{"formula": "rutile tin dioxide (110)", "sg": "P4_2/mnm", "xc": "G₀W₀@r2SCAN, with the vacuum from r2SCAN", "G0W0 ionization potential [eV]": 9.59, "G0W0 electron affinity [eV]": 6.28, "expt.": "SnO2 (P42/mnm): ionisation energy = 7.9 eV (valence band maximum relative to vacuum), electron affinity = 4.8 eV"}
{"formula": "orthorhombic Pb3O4(100) with a scheelite-type ZrGeO4(001) overlayer", "xc": "r2SCAN+rVV10 with HSE06 band edges", "VBM of ZrGeO4 relative to Pb3O4 [eV]": -1.52, "CBM of ZrGeO4 relative to Pb3O4 [eV]": 2.56}
{"formula": "In0.125Al0.75Ga0.125N–GaN heterointerface, (0001) orientation, at the in-plane lattice constant of GaN", "xc": "HSE06 + SOC", "CBM of GaN relative to In0.125Al0.75Ga0.125N [eV]": -0.494, "calculated E_g(In0.125Al0.75Ga0.125N) [eV]": 4.08, "calculated E_g(GaN) [eV]": 3.22}
{"formula": "film of orthorhombic Ta3N5(001) on orthorhombic MoO3(100)", "xc": "r2SCAN+rVV10", "separation work [J/m2]": 0.965, "minimum atom–atom distance between film and substrate [angstrom]": 2.07, "dipole potential step across the interface [eV]": -1.76}
{"formula": "hexagonal AlN(10-10) with a cubic ScB12(111) overlayer, coincidence cell 2", "xc": "r2SCAN+rVV10 with HSE06 band edges", "remark": "this method failed a lab check: a barrier's change between two metals on one substrate", "electron injection barrier [eV]": 2.59, "hole injection barrier [eV]": 3.05}
{"formula": "PtSeS/MoxW1−xSe2 (x = 0.5) vdW heterojunction", "xc": "r2SCAN+rVV10 with HSE06 band edges", "CBM of PtSeS relative to Mo0.5W0.5Se2 [eV]": -0.830}
{"formula": "cubic La2O3(110) with a fcc Pt(110) overlayer", "xc": "r2SCAN+rVV10 with HSE06 band edges", "remark": "this method failed a lab check: a barrier's change between two metals on one substrate", "electron injection barrier [eV]": 2.19, "hole injection barrier [eV]": 2.72}
{"formula": "monoclinic HfZrO4(001) [ferroelectric hafnia (100)] with a rhombohedral BaSiF6(10-10) overlayer", "xc": "r2SCAN+rVV10 with HSE06 band edges", "VBM of BaSiF6 relative to HfZrO4 [eV]": -2.73, "CBM of BaSiF6 relative to HfZrO4 [eV]": 1.87}
{"formula": "film of fcc Au(110) on cubic In2O3(110)", "xc": "r2SCAN+rVV10", "minimum atom–atom distance between film and substrate [angstrom]": 2.20, "dipole potential step across the interface [eV]": 0.319}
{"formula": "cubic NaF(100) with a cubic RbCaF3(100) overlayer", "xc": "r2SCAN+rVV10 with HSE06 band edges", "VBM of RbCaF3 relative to NaF [eV]": -0.180, "CBM of RbCaF3 relative to NaF [eV]": -0.299}
{"formula": "film of orthorhombic V2B3(010) on rock-salt MgO(100)", "xc": "r2SCAN+rVV10", "remark": "this method failed a lab check: work of separation", "separation work [J/m2]": 2.87}
{"formula": "film of cubic TiN(100) on orthorhombic Sr2Nb2O7(010)", "xc": "r2SCAN+rVV10", "minimum atom–atom distance between film and substrate [angstrom]": 1.97, "dipole potential step across the interface [eV]": -0.783}